At the PBEsol level, MoAuZn (P4mm, #99) shows a second-order elastic constant C33 of 216.0 GPa, a second-order elastic constant C44 of 74.96 GPa, a polarization-averaged intraband plasma energy of 5.657 eV, an unscreened plasma energy in the basal plane of 6.107 eV, a Drude ħω_p (c-axis component) of 4.629 eV and a directionally averaged resistivity–mean free path product of 9.374 10⁻¹⁶ Ω m². At the rev-vdW-DF2 level, Hf2Zr2S3Se5 (P3m1, #156) (biaxially strained by -1.5% in the (0001) plane) shows a strain-induced change in total energy of 5.023 meV atom⁻¹ and a direction-averaged in-plane stress σip (positive for tension) of -2.170 GPa. At the HISS level, Pt2CuAl3 (P4/mmm) shows a volume of 13.9 Å3/atom. According to PBEsol, NbCr2C2N (Amm2, #38) has an average DOS within approximately ±0.2 eV of the Fermi level of 0.299 states/eV per atom, a shear modulus (VRH average) of 226.3 GPa, an aggregate Young's modulus Y (VRH) of 556.3 GPa, a ν_VRH of 0.229, a longitudinal wave velocity of the polycrystalline aggregate of 9.449 km/s and a shear sound speed (polycrystalline) of 5.600 km/s. At the HSE06 level, RbKSe (F-43m, #216) shows a theoretical VBM–CBM gap of 2.82 eV. At the r2SCAN level, Mg2ZnO3 (P-6m2, #187) shows a length of lattice vector a of 3.475 angstrom, a c of 12.71 angstrom, a calculated density of 4.046 g cm⁻³ and a mean nearest-neighbour distance of 2.007 angstrom. At the PET-OMAD-S (machine-learned potential) level, Ir2CuAl (P4/mmm, #123) shows a second-order elastic constant C44 of 141.1 GPa, a ν_VRH of 0.311, a longitudinal wave velocity of the polycrystalline aggregate of 4.901 km/s, a shear sound speed (polycrystalline) of 2.566 km/s and a Debye temperature (elastic) of 363.6 K. According to PBEsol+SOC, Y3Co2Ni (P4/mmm) has a total magnetic moment per atom of 0.17 Bohr magnetons per atom. At the rev-vdW-DF2 level, CaPS2Br (C2/m) (remark: without LO-TO splitting) shows a maximum zone-center phonon frequency (no LO-TO splitting) of 450 1/cm. At the HSE06 level, anatase TiO2 (I41/amd) shows a theoretical VBM–CBM gap of 3.62 eV. Measurements on TiO2 (I41/amd) find a band gap of 3.2 eV (anatase, bulk value). According to PBEsol, ordered CdS0.75Te0.25 (Cm, #8) ([100] axis strained uniaxially by -1%) (remark: without LO-TO splitting) has a maximum zone-center phonon frequency (no LO-TO splitting) of 279 1/cm. At the MACE-MPA-0 (machine-learned potential) level, MgLa3N (Pm-3m, #221) shows a formation energy per atom of -0.62 eV atom⁻¹.